{"formula": "Sc4MgRu6As6 (1 1 1)", "sg": "Im-3m", "xc": "r2SCAN", "γ_surf [J/m²]": 1.3}
{"formula": "anti-K2NiF4-type Ca4P2O", "xc": "r2SCAN+rVV10", "V/N [Å3/atom]": 21}
{"formula": "LaWSbO6", "sg": "P212121", "xc": "PBEsol", "ΔEf [eV atom⁻¹]": -2.4}
{"formula": "KTa14Nb4Se4", "sg": "P4/mmm", "xc": "r2SCAN", "ΔEf [eV atom⁻¹]": -0.4}
{"formula": "LiSr2IrO6", "sg": "I4/m", "xc": "r2SCAN", "ΔE for O2 release [eV per molecule]": 0.94, "first-step weight loss due to O2 release [%]": 1.9}
{"formula": "NaAlHfO4", "sg": "Pnma", "xc": "HSE06", "calculated band gap [eV]": 5.6}
{"formula": "ordered TaCoGe0.5Si0.5 (1 0 2)", "sg": "I-42d", "case": "ISPIN = 1", "xc": "r2SCAN", "γ_surf [J/m²]": 2.9}
{"formula": "Nb3W2Si3C (10-11)", "sg": "P63/mcm", "xc": "r2SCAN", "γ_surf [J/m²]": 2.5}
{"formula": "Mg8Ni15PtO24", "sg": "Cmm2", "xc": "r2SCAN+U", "density [g/cm³]": 6.11, "energy above the convex hull of competing phases [meV/atom]": 67}
{"formula": "magnesium tetraboride", "sg": "Pnma", "xc": "HSE06's gap, shifted by Allen-Heine-Cardona theory (r2SCAN) and a learned potential's expansion (of a structure that only it relaxed)", "band gap at 300 K using r2SCAN phonons [eV]": 0.53}
{"formula": "Au3GaAl8", "sg": "I4/mmm", "case": "H_i", "xc": "r2SCAN", "E_bind (single H interstitial) [eV]": -1.09, "volume occupied by a single inserted H atom [Å^3]": 6.9, "change in total magnetization of the cell upon insertion of one H atom [μB]": 0.00}
{"formula": "Na3La8CuNb4O24", "sg": "P-1", "xc": "r2SCAN", "calculated band gap [eV]": 1.4}
{"formula": "Sc2NiAl4Ge2 (1 1 6)", "sg": "I4/mmm", "case": "ISPIN = 1", "xc": "r2SCAN", "γ_surf [J/m²]": 1.2}
{"formula": "Fe3Co2As4", "sg": "Cm", "xc": "r2SCAN", "largest atomic magnetic moment [μB]": 3.03, "magnetization [T]": 0.87, "absolute value of the spin polarization at EF [%]": 26, "lowest energy among non-FM spin configurations, referenced to FM [meV per magnetic atom]": 21}
{"formula": "Bi2TeS2", "sg": "R3m", "xc": "r2SCAN+rVV10", "density [g/cm³]": 7.03, "energy above the convex hull of competing phases [meV/atom]": 21, "crystal binding energy relative to isolated atoms [eV atom⁻¹]": 3.13}
{"formula": "MgBeSn2P4", "sg": "I-4", "case": "Ga_Sn", "xc": "r2SCAN, against HSE06's band edges", "donor ionization energy [eV]": 1.79, "depth of the defect's deepest level from the nearer band edge [eV]": 0.16, "acceptor CTL w.r.t. VBM [eV]": 0.16}
{"formula": "MnTi3O8", "sg": "Cmmm", "xc": "r2SCAN+U", "largest atomic magnetic moment [μB]": 2.60, "magnetization [T]": 0.00, "lowest energy among non-FM spin configurations, referenced to FM [meV per magnetic atom]": -5}
{"formula": "Ni6OF10", "sg": "P-1", "xc": "r2SCAN+U", "total magnetic moment per atom [μB per atom]": 0.0}
{"formula": "copper(II) metavanadate", "sg": "Pbcn", "xc": "r2SCAN", "modulus of elasticity in shear [GPa]": 29, "Young modulus [GPa]": 74}
{"formula": "CuP15", "sg": "P-1", "xc": "r2SCAN", "modulus of elasticity in shear [GPa]": 15, "Young modulus [GPa]": 36}
{"formula": "ilmenite magnesium titanium trioxide", "measured": "band gap 3.7 eV (298 K)", "xc": "DD-r2SCANH", "calculated band gap [eV]": 6.2}
{"formula": "Co5Rh16Ge7", "sg": "P4/mmm", "xc": "r2SCAN", "largest atomic magnetic moment [μB]": 2.37, "magnetization [T]": 0.50, "absolute value of the spin polarization at EF [%]": 5, "lowest energy among non-FM spin configurations, referenced to FM [meV per magnetic atom]": 44}
{"formula": "Hf4Zr3SbO16", "sg": "P1", "case": "(012) surface", "xc": "r2SCAN", "γ_surf [J/m²]": 1.3}
{"formula": "ordered CdTe0.5Se0.25S0.25", "sg": "Pm", "xc": "r2SCAN+rVV10", "bulk modulus [GPa]": 48}